Calculated properties

r²SCAN+rVV10 gives the band of the O-H stretch of hydrogen-bonded OH bonded to Si (the lower in wavenumber of 2 such; one mode per cell) at the reacting site before the step O-H* + Si(nPr)(OMe)3 → O-Si(OMe)3* + C3H8 on a-SiO₂ with 4.1 surface OH sites per nm² (1.5 nm² cell) (remark: such values missed their lab check in r2SCAN+rVV10; one small patch, and a learned potential made the glass) a ν̃_harm of 3443 cm⁻¹ and an ω_harm (D in place of H) of 2510 cm⁻¹. TASK predicts that Al on Si's site with added H near the interface of nitrided SiO2 on the polar faces of 4H-SiC (5.8 Å into the 4H-SiC from interface 1, the Si face, (0001), of 4H-SiC against nitrided SiO2) (remark: one site in one model; the same calculation in HSE06 missed its lab check) has a 0/-2 CTL referenced to the 4H-SiC VBM of 2.33 eV. PBEsol ΔSCF on r²SCAN+rVV10 geometries gives a Cl atom (bonded to Ti; one of 2 alike) of intact adsorbed TiCl4 on hydroxylated m-ZrO₂(1̄11) at a bridging OH coverage of 4.5 nm⁻² (coverage 0.75 per nm²) (remark: its lab check passed, but had no case like this; a bond of the surface opens) a Cl 2p3/2 core-level binding energy (CLBE, from the surface's pre-adsorption vacuum level, aligned to one measured peak) of 202.90 eV. PBEsol ΔSCF on r²SCAN+rVV10 geometries predicts that a C atom (in C8H20N2Si; bonded to 3 C and N; C-C 1.52 to 1.53 Å, C-N 1.52 Å) of reacted SiH2(NHtBu)2 (split into C8H20N2Si (on O and Ru) and 2 × H (on Ru)) on Ru(0001), with a quarter layer of O in hcp hollows (2×2) (coverage 0.57 per nm²) (remark: its lab check passed, but had no case like this; other products may be lower) has a C 1s BE (vs. EF, one-point calibration to experiment) of 285.96 eV. HSE predicts that a substitutional tungsten dopant (W_C) in diamond (carbon) (net spin 2 μB at charge 0 and 1 μB at charge -1) (remark: such values missed their lab check) has a 0 K emission peak width (FWHM) for capture of a CBM electron by the 0 charge state of 0.11 eV and a free-to-bound emission linewidth at 0 K (hole capture in charge state -1) of 0.11 eV. PBEsol on HSE06 geometries gives Hg on Mg's site in MgO in Fm-3m (charge +1, spin 1/2, about D4h symmetry, nucleus: Hg with 6 O at 2.17 to 2.29 Å, part of the defect and with the most spin) (remark: the isotropic part lacks core polarization) a Fermi contact hyperfine coupling of ¹⁹⁹Hg of -680 MHz and an anisotropic ¹⁹⁹Hg hyperfine constant b (A∥ = a + 2b) of -135 MHz. LAK on r²SCAN geometries predicts that a Ga atom (neighbours O at 1.82, 1.88 and 1.92 Å; H at 1.54 Å; nearest metal Ga at 3.15 Å; 1.54 Å from the defect) at an O vacancy holding one H (charge -1; as H on metal; the missing O was bonded to 3 Ga; nearest metals Ga at 1.7 Å, Ga at 1.9 Å, Ga at 2.1 Å, Ga at 3.1 Å and Ga at 3.3 Å) in amorphous Ga₂O₃ (remark: such values missed their lab check; a learned potential made the glass; metals trap two of the electrons; includes a lasting rearrangement of the glass) has a ⁷¹Ga QCC (C_Q) of -26.3 MHz and an asymmetry parameter η of the electric field gradient tensor of 0.61. HSE gives Re on Al's site in alpha-Al2O3 in R-3c (charge -1, spin 1/2, about C1 symmetry, nucleus: Re with 6 O at 2.08 to 2.13 Å, part of the defect and with the most spin) (remark: transition-metal guests' couplings missed their lab check; the orbital term is left out, and may be large) an anisotropic ¹⁸⁷Re hyperfine constant b (A∥ = a + 2b) of -230 MHz. r²SCAN on HSE06 geometries predicts that Hf on Al's site next to a vacancy of N in wurtzite AlN in P63mc (charge 0, spin 1, about Cs symmetry, nucleus: Hf with 4 N at 2.07 to 2.90 Å, part of the defect and with the most spin) has a local spin population from Voronoi analysis of 0.675 electrons. PBEsol on HSE06 geometries predicts that the zinc-tungsten pair (Zn_Ga–W_In) in IGZO in P2/m, No. 10 (Ga and Zn ordered in rows, charge 0, spin 1, on the In site with 6 O at a mean 2.19 Å, about Cs symmetry, nucleus: In with 6 O at 2.14 to 2.21 Å, 3.32 Å from the atom with the most spin, mean of 2 alike) (remark: sensitive to the k-mesh) has a NQCC of ¹¹⁵In of 151 MHz and a local spin population from Voronoi analysis of 0.031 electrons. HSE06 on r²SCAN geometries predicts that a Ga atom (neighbours O at 1.84, 1.84, 1.90 and 2.00 Å; nearest metal Zn at 2.80 Å; 2.71 Å from the defect) at an O vacancy (charge +1; the missing O was bonded to 2 Ga and 1 Zn; nearest metals Ga at 1.9 Å, Zn at 2.2 Å, Ga at 2.7 Å, Ga at 3.1 Å and Ga at 3.3 Å) in a-GaZnO (Ga:Zn = 2:1) (remark: not checked against measurements; a learned potential made the glass; this method's Ga and In couplings were 30 to 70% too small in two measured radicals; the isotropic part lacks core polarization; this form is never the stable one in HSE06) has a ⁶⁹Ga isotropic hyperfine coupling constant of 29.4 MHz, a smallest-magnitude principal component of the ⁶⁹Ga HFC tensor of 29.0 MHz, an intermediate-magnitude ⁶⁹Ga A-tensor principal component of 29.3 MHz and a largest-magnitude ⁶⁹Ga A-tensor principal component of 29.8 MHz. r²SCAN gives α-Ga2O3 (R-3c) with Ce on 1.56% of the Ga sites (6.5×10²⁰ cm⁻³) (periodic array of neutral dopants, at the undoped r2SCAN lattice, no spin-orbit coupling) (remark: not checked against measurements; dopant states pin the Fermi level, so the carrier count is an estimate) a mean energy of the lowest minority-spin Ce f level in the conduction band (above the valence band edge) of 5.81 eV, a bottom of the lowest minority-spin Ce f level in the conduction band (above the valence band edge) of 5.72 eV, a top of the lowest minority-spin Ce f level in the conduction band (above the valence band edge) of 5.96 eV, a filling of the lowest minority-spin Ce f level in the conduction band of 0.0 % and a share on Ce of the lowest minority-spin Ce f level in the conduction band of 88 %.